Simulation summary

| compound | case | method | remark | result |
|---|---|---|---|---|
| Al in place of Ga at the 180° domain wall on (21-30) in wurtzite GaN | an IDB* with a kink every 2½ cells, whose step moves those kinks, charge 0, one defect per 87 Å² of wall | HSE06 on r²SCAN+rVV10 geometries | not checked against measurements | Ea for the wall step through the defect, easier direction 1.266 eV; activation energy for the domain wall to step through the defect (harder direction) 1.266 eV; Ea for domain-wall motion past the defect (overall, easy direction) 1.266 eV; overall barrier to wall passage through the defect, higher-barrier direction 1.266 eV; DW migration barrier, defect-free, same wall area 1.137 eV |
| Zr in place of Hf at the 180° domain wall on (100) in polar orthorhombic (Pca21) HfO2 | with the tetragonal pattern kept and the polar layers in register, charge 0, defect at (0, 0, 0) of the non-polar parent's cell, one defect per 51 Å² of wall, wall moving with oxygen staying in its cation tetrahedron | r²SCAN+rVV10 | not checked against measurements; the fixed cell favours places midway through a step; depends on the cell's width | Ea for the wall step through the defect, easier direction 0.251 eV; activation energy for the domain wall to step through the defect (harder direction) 0.251 eV; Ea for domain-wall motion past the defect (overall, easy direction) 0.316 eV; overall barrier to wall passage through the defect, higher-barrier direction 0.316 eV |
| Sc_Ga–V_N complex at the 180° (21-30) domain wall in wurtzite GaN | IDB*-type boundary kinked every 2½ cells, advancing by displacement of its kinks, defect in the +1 charge state occupying (0.333, 0.667, 0) and (0.333, 0.667, -0.5) of the non-polar parent structure's cell, 87 Å² of wall per defect | r²SCAN on r²SCAN+rVV10 geometries | not checked against measurements; uncorrected for its images' field, which can attract the wall | Ea for the wall step through the defect, easier direction 0.556 eV; activation energy for the domain wall to step through the defect (harder direction) 0.565 eV; Ea for domain-wall motion past the defect (overall, easy direction) 1.552 eV; overall barrier to wall passage through the defect, higher-barrier direction 1.588 eV |
| Zn in place of Al at the 180° domain wall on (21-30) in wurtzite AlN | an IDB* with a kink every 2½ cells, whose step moves those kinks, charge -1, one defect per 82 Å² of wall | r²SCAN+rVV10 | not checked against measurements; uncorrected for its images' field, which can attract the wall | Ea for the wall step through the defect, easier direction 0.927 eV; activation energy for the domain wall to step through the defect (harder direction) 0.934 eV; Ea for domain-wall motion past the defect (overall, easy direction) 1.167 eV; overall barrier to wall passage through the defect, higher-barrier direction 1.195 eV |
| C substituting for N at the 180° domain wall on (21-30) in wurtzite AlN | inversion domain boundary (IDB*) stepping via migration of its kinks, kink spacing 2½ cells, -2% biaxial strain normal to the polar axis, q = -1, 81 Å² of wall per defect | LDA on r²SCAN+rVV10 geometries | not checked against measurements; uncorrected for its images' field, which can attract the wall | Ea for the wall step through the defect, easier direction 1.062 eV; activation energy for the domain wall to step through the defect (harder direction) 1.063 eV; Ea for domain-wall motion past the defect (overall, easy direction) 1.326 eV; overall barrier to wall passage through the defect, higher-barrier direction 1.336 eV |
| La substituting for Zr paired with an O vacancy at the 180° domain wall on (010) in polar orthorhombic (Pca2₁) ZrO2 | sign change of the tetragonal order parameter at a locally Pbca wall, polar sheets in register, charge +1 defect at (x, y, z) = (0, 0, 0) and (0.25, -0.25, 0.25) of the nonpolar parent cell, 3-fold O site, one such defect every 54 Å² of wall, O crosses the metal plane during wall migration | LDA on r²SCAN+rVV10 geometries | not checked against measurements; the defect's form is only metastable; uncorrected for its images' field, which can attract the wall | Ea for the wall step through the defect, easier direction 0.703 eV; activation energy for the domain wall to step through the defect (harder direction) 0.858 eV; Ea for domain-wall motion past the defect (overall, easy direction) 0.837 eV; overall barrier to wall passage through the defect, higher-barrier direction 0.899 eV |
| substitutional Y_Hf defect at the (010) 180° domain wall of Pca2_1 Hf0.5Zr0.5O2 | tetragonal distortion in antiphase across a Pbca-like boundary, polar layers not offset, cation planes alternating along the c axis, net charge -1, defect at nonpolar parent coordinates (0, 0, 0), 53 Å² of boundary per defect, boundary motion with O traversing the cation plane | PBEsol on r²SCAN+rVV10 geometries | not checked against measurements; uncorrected for its images' field, which can attract the wall | Ea for the wall step through the defect, easier direction 0.811 eV; activation energy for the domain wall to step through the defect (harder direction) 0.850 eV; Ea for domain-wall motion past the defect (overall, easy direction) 0.811 eV; overall barrier to wall passage through the defect, higher-barrier direction 0.850 eV |
| Zr in place of Al at the 180° domain wall on (11-20) in wurtzite AlN | the armchair inversion boundary, charge +1, one defect per 107 Å² of wall, wall moving held flat | HSE06 on r²SCAN+rVV10 geometries | not checked against measurements; uncorrected for its images' field, which can attract the wall | Ea for the wall step through the defect, easier direction 1.711 eV; activation energy for the domain wall to step through the defect (harder direction) 1.711 eV; Ea for domain-wall motion past the defect (overall, easy direction) 2.082 eV; overall barrier to wall passage through the defect, higher-barrier direction 2.082 eV |
| substitutional Al_Hf defect at the (010) 180° domain wall of Pca2_1 Hf0.5Zr0.5O2 | with the tetragonal pattern reversed and the polar layers in register, which is locally Pbca, cations ordered in planes that alternate along c, at +1% biaxial strain across the polar axis, charge -1, defect at (0, 0, 0) of the non-polar parent's cell, one defect per 53 Å² of wall, wall moving with oxygen crossing the cation plane | r²SCAN+rVV10 | not checked against measurements; uncorrected for its images' field, which can attract the wall | Ea for the wall step through the defect, easier direction 0.638 eV; activation energy for the domain wall to step through the defect (harder direction) 0.912 eV; Ea for domain-wall motion past the defect (overall, easy direction) 1.089 eV; overall barrier to wall passage through the defect, higher-barrier direction 1.090 eV |
| O vacancy at the 180° domain wall on (010) in polar orthorhombic (Pca2₁) HfO2 | with the tetragonal pattern reversed and the polar layers in register, which is locally Pbca, at +1% biaxial strain across the polar axis, charge 0, defect at (0.25, 0.75, 0.25) of the non-polar parent's cell, 3-fold O site, one defect per 53 Å² of wall, wall moving with oxygen crossing the cation plane | r²SCAN on r²SCAN+rVV10 geometries | not checked against measurements | Ea for the wall step through the defect, easier direction 0.817 eV; activation energy for the domain wall to step through the defect (harder direction) 0.863 eV; Ea for domain-wall motion past the defect (overall, easy direction) 0.933 eV; overall barrier to wall passage through the defect, higher-barrier direction 0.944 eV; DW migration barrier, defect-free, same wall area 0.898 eV |
| substitutional Gd_Hf defect at the (100) 180° domain wall of Pca2_1 HfO2 | unflipped tetragonal distortion, zero polar-layer shift across the wall, q = -1, defect at x = 0.5, y = 0, z = 0.5 of the nonpolar parent cell, areal density 1/(51 Å²) on the wall, wall migration with oxygen remaining in the same tetrahedral hole | r²SCAN on r²SCAN+rVV10 geometries | not checked against measurements; the fixed cell favours places midway through a step; depends on the cell's width; uncorrected for its images' field, which can attract the wall | Ea for the wall step through the defect, easier direction 0.166 eV; activation energy for the domain wall to step through the defect (harder direction) 0.169 eV; Ea for domain-wall motion past the defect (overall, easy direction) 0.377 eV; overall barrier to wall passage through the defect, higher-barrier direction 0.381 eV |
| substitutional H_O defect at the (010) 180° domain wall of Pca2_1 HfO2 | unflipped tetragonal distortion, zero polar-layer shift across the wall, q = +1, defect at x = 0.25, y = 0.75, z = 0.25 of the nonpolar parent cell, 3-fold O site, areal density 1/(53 Å²) on the wall, wall migration with oxygen remaining in the same tetrahedral hole | LDA on r²SCAN+rVV10 geometries | not checked against measurements; uncorrected for its images' field, which can attract the wall | Ea for the wall step through the defect, easier direction 0.079 eV; activation energy for the domain wall to step through the defect (harder direction) 0.079 eV; Ea for domain-wall motion past the defect (overall, easy direction) 0.255 eV; overall barrier to wall passage through the defect, higher-barrier direction 0.255 eV |
| La substituting for Al at the 180° domain wall on (10-10) in wurtzite AlN | IDB* zigzag wall, q = 0, 93 Å² of wall per defect, wall kept planar as it moves | r²SCAN on r²SCAN+rVV10 geometries | not checked against measurements | Ea for the wall step through the defect, easier direction 3.485 eV; activation energy for the domain wall to step through the defect (harder direction) 3.522 eV; Ea for domain-wall motion past the defect (overall, easy direction) 3.618 eV; overall barrier to wall passage through the defect, higher-barrier direction 3.674 eV; DW migration barrier, defect-free, same wall area 3.110 eV |
| W-for-Ti substitution at the (100) 180° domain wall of tetragonal PbTiO3 | epitaxially strained to SrTiO3 (a and b fixed), charge state q = +2, defect at fractional coordinates (0.5, 0.5, 0.5) of the non-polar parent cell, one defect per 65 Å² of wall, planar wall motion | r²SCAN on r²SCAN+rVV10 geometries | not checked against measurements; uncorrected for its images' field, which can attract the wall | Ea for the wall step through the defect, easier direction 0.401 eV; activation energy for the domain wall to step through the defect (harder direction) 0.402 eV; Ea for domain-wall motion past the defect (overall, easy direction) 0.403 eV; overall barrier to wall passage through the defect, higher-barrier direction 0.404 eV |
| substitutional La_Hf defect at the (010) 180° domain wall of Pca2_1 HfO2 | with the tetragonal pattern kept and the polar layers in register, at -1% biaxial strain across the polar axis, charge -1, defect at (0, 0, 0) of the non-polar parent's cell, one defect per 53 Å² of wall, wall moving with oxygen staying in its cation tetrahedron | PBEsol on r²SCAN+rVV10 geometries | not checked against measurements; the wall slides freely from some places; uncorrected for its images' field, which can attract the wall | Ea for the wall step through the defect, easier direction 0.007 eV; activation energy for the domain wall to step through the defect (harder direction) 0.526 eV; Ea for domain-wall motion past the defect (overall, easy direction) 0.457 eV; overall barrier to wall passage through the defect, higher-barrier direction 0.722 eV |
| W in place of Ti at the 180° domain wall on (100) in tetragonal BaTiO3 | with a and b clamped to SrTiO3, charge +2, defect at (0.5, 0.5, 0.5) of the non-polar parent's cell, one defect per 65 Å² of wall, wall moving held flat | HSE06 on r²SCAN+rVV10 geometries | not checked against measurements; uncorrected for its images' field, which can attract the wall; may not be converged with the cell's length | Ea for the wall step through the defect, easier direction 0.350 eV; activation energy for the domain wall to step through the defect (harder direction) 0.351 eV; Ea for domain-wall motion past the defect (overall, easy direction) 0.415 eV; overall barrier to wall passage through the defect, higher-barrier direction 0.416 eV |